DFT results

[r2SCAN with half a core hole] amorphous InGaO_x (In/Ga = 1/2), O atom (neighbours Ga at 1.75 Å (which has 3 O), In at 2.15 Å (5 O), In at 2.26 Å (7 O); 2.79 Å from the defect) at an O vacancy (charge +2; the missing O was bonded to 2 Ga; nearest metals Ga at 2.2 Å, Ga at 2.7 Å, Ga at 2.9 Å, In at 3.4 Å and In at 3.5 Å), spectrum broadened by 1 eV, photon energies calibrated using the experimental ZnO peak (remark: such values missed their lab check; a learned potential made the glass): oxygen K-edge XAS onset (0.25 Mb cross-section threshold) = 531.01 eV, O K-edge absorption centroid position in the 528–548 eV window = 538.70 eV, X-ray absorption peak energy E_p (O K edge, 1st of 5 peaks) = 532.4 eV, photon energy of O K-edge absorption peak 2 of 5 = 534.3 eV, O K-edge absorption peak energy (3rd of 5 peaks) = 537.1 eV, oxygen K-edge absorption peak energy (4th of 5 peaks) = 540.2 eV
[rev-vdW-DF2 with HSE06 band edges] orthorhombic antimony(III) sulfide, C in an interstitial position (Cᵢ), μ_i = μ_i(pure element) for every species (remark: a lower state may be missing; not checked against measurements): defect formation energy at mid-gap = 2.84 eV, thermodynamically stable charge state at E_F = E_VBM + E_g/2 = 2 e
[HSE06-D3(BJ)//r2SCAN+rVV10] clean β2(2×4) reconstruction of InAs(001), reaction PH2C(CH3)3(g) → PHC(CH3)3* + H* (dissociative adsorption) at the two atoms of one dimer (bare As and bare As), topmost dimer, cell area 2.96 nm² (remark: not checked against measurements): E(product) − E(separated reactants) = -0.54 eV
[transition-state theory on rev-vdW-DF2//r2SCAN+rVV10] α-cristobalite SiO2(101) with 4.9 single silanols per nm², reaction O-AlMe(OiPr)* + H2 → O-AlH(OiPr)* + CH4 (co-reactant's ligand exchange; following O-H* + AlMe2(OiPr) → O-AlMe(OiPr)* + CH4; the grafted Al is bonded to one O and one OH of the surface), 1.63 nm² cell (remark: r2SCAN+rVV10 missed its lab check on barriers): log_10 r for barrier crossing from the gas phase (r in s⁻¹ per unoccupied site, p = 1 Torr, T = 100 °C) = -22.5, log_10 r for barrier crossing from the gas phase (r in s⁻¹ per unoccupied site, p = 1 Torr, T = 200 °C) = -17.1, log_10 r for barrier crossing from the gas phase (r in s⁻¹ per unoccupied site, p = 1 Torr, T = 300 °C) = -13.5, log_10 r for barrier crossing from the gas phase (r in s⁻¹ per unoccupied site, p = 1 Torr, T = 400 °C) = -11.0
[r2SCAN on HSE06 geometries] wurtzite ZnO (P63mc), Ag on Zn's site next to interstitial H, charge +1, spin 1/2, about Cs symmetry, nucleus: O with 3 Zn at 1.94 to 2.01 Å and 1 Ag at 2.02 Å, 2.02 Å from the atom with the most spin, mean of 2 alike (remark: sensitive to the k-mesh; in a test radical the isotropic part was over 25% off the all-electron value): ¹⁷O Fermi contact term = -21.7 MHz, axial component of the ¹⁷O hyperfine tensor, (A∥ − A_iso)/2 = -22.8 MHz
[harmonic transition-state theory on rev-vdW-DF2] AlH(CH₃)₂ + RuF₅ → AlH(CH₃)₂F + RuF₄ reaction with all species adsorbed on Al/Ru-terminated RuAl(110) (remark: this method missed its lab check on barriers; close to its periodic image, so may depend on the cell's size; only an estimate, as no saddle converged): common logarithm of the rate constant of the forward reaction in s⁻¹ per site, at 200 °C and unit coverages = 3.1, common logarithm of the rate constant of the forward reaction in s⁻¹ per site, at 300 °C and unit coverages = 4.9, common logarithm of the rate constant of the forward reaction in s⁻¹ per site, at 400 °C and unit coverages = 6.1, log10 of the reverse rate coefficient in s⁻¹ per surface site at 300 °C, for unit coverages of the reacting species = -3.4
[harmonic transition-state theory on r2SCAN+rVV10//rev-vdW-DF2] reaction Ni(CH₂CHCH₂)* + H* → Ni* + CH₃CHCH₂* on Al-terminated Ni₂Al₃(10-11) (remark: the same calculation in rev-vdW-DF2 missed its lab check on barriers; the surface itself rearranges; the saddle is only one stage's, and another may be higher; a lower minimum than the products' lies just after the saddle; DFT didn't follow the whole path): log10 of the reverse rate coefficient in s⁻¹ per surface site at 300 °C, for unit coverages of the reacting species = 2.4
[r2SCAN] gallium(III) arsenide, Ga–Ga complex (Ga_As–Ga_As), charge -2, atom: As with 4 Ga at 2.40 to 2.46 Å, 3.9 Å from the defect: ground-state partial charge on arsenic from Bader analysis = -0.68 e, As Bader charge variation ΔQ with respect to the perfect lattice = -0.01 e
[r2SCAN] Sn at the coincidence interface of Ir(111) with N-terminated TiN(111), substituting on the most compressed Ir site, one solute atom per 1.02 nm², matched at 16:13 surface cells, rotated by 13.9°, TiN strained by 0.8% and 0.8% (remark: not checked against measurements; an idealized interface, with no sites tried inside the TiN): ΔE_seg (bulk Ir substitutional reference, negative = exothermic segregation) = -0.51 eV
[r2SCAN+rVV10] adsorbate-free Si₀.₅Ge₀.₅(100)-p(2×2) (buckled dimers), etch step PF3(g) → F (on 1 Si) + PF2 (on 1 Ge) (PF3 breaking its P-F bond), supercell cross-section 1.22 nm² (remark: one random arrangement of the alloy): scissile F–P bond length in the transition structure = 1.71 Å
[harmonic transition-state theory on r2SCAN+rVV10//rev-vdW-DF2] decomposition of (CH₃)₂NNH₂* into CH₃N(CH₂)NH₂* and H* over Ir(111) with MeCp preadsorbed at 1.9 × 10¹⁴ cm⁻², cell cross-section 1.61 nm^2 (remark: the same calculation in rev-vdW-DF2 missed its lab check on clean surfaces' barriers; any barrier to entering the layer is left out; may be too fast, as any rise to the separated fragments isn't counted): log10(s_r) at 300 °C, with s_r the reactive sticking coefficient without blocking by the layer = 0.0
[rev-vdW-DF2//r2SCAN+rVV10] clean InN(0001)-2×2 with In adatoms, neutral Sb atom on N's site, 1.30 nm² cell (remark: r2SCAN+rVV10 missed its lab check; includes a rearrangement of the surface; its electronic state is in doubt): E_seg (layer 6 → layer 2), negative if favorable = -2.07 eV, E(layer 4) − E(layer 6) = -0.56 eV
[r2SCAN on HSE06 geometries] aluminum nitride, H–B complex (Hᵢ–B_Al), net charge 0, electron spin 1/2, roughly Cs local symmetry (remark: this charge is never the stable one): total spin population on the Al atoms = 0.23 electrons, total spin population on the B atoms = 0.50 electrons, total spin population on the H atoms = 0.03 electrons, total spin population on the N atoms = 0.25 electrons
[LAK on r2SCAN geometries] amorphous InGaO_x (In/Ga = 1/5), O atom (bonded to 3 Ga; 1.76 Å from the defect) at interstitial H (charge -1; as a hydroxyl; nearest metals Ga at 2.3 Å, Ga at 2.5 Å, Ga at 2.6 Å, Ga at 2.7 Å and Ga at 2.7 Å) (remark: such values missed their lab check; a learned potential made the glass; metals trap two of the electrons, and in HSE06 such forms are almost never as stable as charge +1; includes a lasting rearrangement of the glass): ¹⁷O quadrupole coupling constant (C_Q) = 3.27 MHz
[BEEF-vdW on rev-vdW-DF2 geometries] clean Ni(111) single-crystal surface, ordered monolayer of the thiol C6HF5S (R-SH → RS* + ½ H2, R = pentafluorophenyl), grafting density 2.75 molecules/nm², 1 per simulation cell (remark: not checked against measurements): bare-substrate work function = 5.27 eV
[HSE06] baddeleyite-type hafnium dioxide, H–W complex (Hᵢ–W_Hf), charge -1, spin 1, about C1 symmetry, nucleus: O with 3 Hf at 2.15 to 2.19 Å and 1 W at 2.28 Å, 2.28 Å from the atom with the most spin: ¹⁷O principal hyperfine coupling constant (smallest in magnitude) = -3.65 MHz, ¹⁷O A-tensor eigenvalue of intermediate magnitude = -6.32 MHz, largest-magnitude principal value of the ¹⁷O hyperfine tensor = -13.0 MHz, core contribution to the ¹⁷O Fermi contact term = 1.75 MHz